Task: estimate the DFT-HSE06 result for In2SeS2 (space group P-3m1).
Answer: limited conduction-band DOS effective mass from HSE06 0.60 mₑ

Q: What does DFT-HSE06 give for Ga₇AsN₈ (space group Cmc2₁, orthorhombic) (carriers: electrons)?
A: The limited conduction-band DOS effective mass from HSE06 is 0.53 mₑ.